When a native oxygen interstitial paired with aluminum replacing yttrium (O$_{\mathrm{i}}$–Al$_{\mathrm{Y}}$) in cubic yttrium(III) oxide (charge +2, C1 symmetry, local vibrational mode: the 3rd highest of 3) is calculated with PBEsol at r²SCAN's lattice (remark: its lab check passed, but had no case like this; may lie within the host's longitudinal optical band), the vibrational frequency in the harmonic approximation is 601 cm⁻¹.

We ran r2SCAN on iridium replacing carbon (IrC) in silicon carbodiimide nitride (Aea2) and found that its d$_{min}$(Ir–N), q = -1 is 1.70 Å, its Ir off-site displacement, q = -1 is 0.87 Å, its d$_{min}$(Ir–N), q = -2 is 1.78 Å, its Ir off-site displacement, q = -2 is 1.16 Å, its d$_{min}$(Ir–C), q = -4 is 1.96 Å and its Ir off-site displacement, q = -4 is 1.79 Å.

When F on O's site next to In on Hf's site in monoclinic HfO2 (P21/c) (charge -1, spin 1/2, on the O site with 3 Hf at a mean 2.08 Å, about C1 symmetry, nucleus: O with 2 Hf at 2.01 to 2.02 Å and 1 In at 2.29 Å, 2.29 Å from the atom with the most spin) is calculated with r²SCAN on HSE06 geometries (remark: this charge is never the stable one; in a test radical the isotropic part was over 25% off the all-electron value), the isotropic hyperfine parameter a for ¹⁷O is -37.8 MHz and the anisotropic part b of the ¹⁷O hyperfine interaction (A∥ = a$_{iso}$ + 2b) is -4.49 MHz.

When the reaction O-Ti(C5H5)(NMe2)2* + H2O → O-Ti(C5H5)(NMe2)(OH)* + HNMe2 (co-reactant's ligand exchange; following O-H* + TiCp(NMe2)3 → O-Ti(C5H5)(NMe2)2* + HNMe2; the grafted Ti is bonded to one O of the surface) on SiO$_{2}$(101) (α-cristobalite, 4.9 single silanols/nm²) (A$_{cell}$ = 1.63 nm²) is calculated with RPBE//r²SCAN+rVV10 (remark: not checked against measurements), the pre-reaction adsorption energy (negative = energetically favorable) is -0.33 eV, the E(separated products) − E(separated reactants) is -1.01 eV, the ΔE (separated reactants → adsorbed products, before desorption) is -0.05 eV and the energy of desorption of the volatile reaction product is -0.95 eV.

When a Hf atom (bonded to 7 O at 2.03 to 2.30 Å; bonded to the added O; 3.2 Å into the amorphous HfO2 from the interface) at interstitial O (charge -2; 2.7 Å into the amorphous HfO2 from the interface) in a stack of HfO$_{2}$ on In$_{3}$GaZn$_{2}$O$_{8}$ (both amorphous) is calculated with PBEsol ΔSCF on HSE06 geometries (remark: atoms' shifts narrowly missed their lab check; one small model of the interface; includes a wider rearrangement of the stack; atoms move off their sites; the frozen core made Hf's shifts 21% too large in test molecules), the Hf 4f chemical shift relative to the same atom in the absence of the defect is -0.60 eV, the Hf 4f chemical shift due to initial-state effects, relative to the same atom in the defect-free system is -0.66 eV and the final-state relaxation contribution to the Hf 4f BE shift vs. the same atom with no defect is 0.06 eV.

We ran PBEsol on the band of the C-H stretch of CH2 bonded to C and two Ru (the lower in wavenumber of 2 such; 2 modes per cell) at the reacting site after the step Et* → CH2=CH2* + H* (earlier: Et is adsorbed alone) on clean Ru(0001) (1.0 nm² per periodic cell) (remark: the product may have lower forms) and found that its average length of the stretching bonds is 1.172 Å.

When an O atom (bonded to 1 In and 3 Zn; 3.48 Å from the defect) at an O vacancy (charge +2; the missing O was bonded to 2 In and 2 Zn; nearest metals In at 2.4 Å, In at 2.7 Å, Zn at 2.7 Å, Zn at 2.7 Å and Zn at 2.7 Å) in amorphous In-Zn-O with In:Zn = 1:1 is calculated with r2SCAN (remark: such values missed their lab check; a learned potential made the glass; the sign means little, as η is near 1), the ¹⁷O QCC (C_Q) is 3.35 MHz and the quadrupolar asymmetry parameter η$_{Q}$ is 0.92.

We ran optB88-vdW on rev-vdW-DF2 geometries on an ordered monolayer of the carboxylic acid C13H10O2 (R-COOH → RCOO* + H*, R = biphenyl-4-yl, H* on a surface anion) on adsorbate-free rutile-type TiO$_{2}$(110) (3.49 molecules/nm², 2 per cell) (remark: not checked against measurements; sensitive to the slab's thickness) and found that its monolayer formation energy per molecule from the uncoated substrate and the vapor (negative values favorable) is -2.51 eV.

When the Σ7 (0001) twist grain boundary in hcp Hf is calculated with PBEsol (remark: not checked against measurements), the ideal work of separation is 3.39 J m⁻².

We ran PBEsol on r²SCAN geometries on Nb impurity in hafnium diboride (P6/mmm) (chemical potentials bounded by the elemental phases or spontaneous vacancy formation, competing compounds not considered) (remark: the same calculation in r2SCAN missed its lab check; may not be converged with the cell's size; this route is in doubt) and found that its equilibrium E$_{a}$ for Hf-vacancy-assisted diffusion from the ground-state site, Hf-rich is 12.02 eV and its Q (V_Hf mechanism, equilibrium, B-rich, from the most stable site) is 8.78 eV.

When the reaction BHOC(CH3)(CHC(CH3)(O))* → acac* + BH* on Rh(100) (acac: acetylacetonate) is calculated with r²SCAN+rVV10//rev-vdW-DF2 (remark: the same calculation in rev-vdW-DF2 missed its lab check; a bond is so stretched that an adsorbate may be little more than its pieces; a lower path, on which other bonds change too, may exist; the barrier may be far too high, as the path may not begin at the reactant's lowest pose; further bonds break past the saddle), the E$_{a}$ from the adsorbed reactant is 0.91 eV.

We ran r2SCAN on an O atom (bonded to 3 Ga; 3.29 Å from the defect) at interstitial H (charge -1; as H on metal; nearest metals Ga at 1.5 Å, In at 2.5 Å, Ga at 2.8 Å, Ga at 2.9 Å and Ga at 3.2 Å) in amorphous In-Ga-O with In:Ga = 1:5 (remark: such values missed their lab check; a learned potential made the glass; usually not the lowest form at this charge) and found that its ¹⁷O QCC (C_Q) is 4.49 MHz and its quadrupolar asymmetry parameter η$_{Q}$ is 0.14.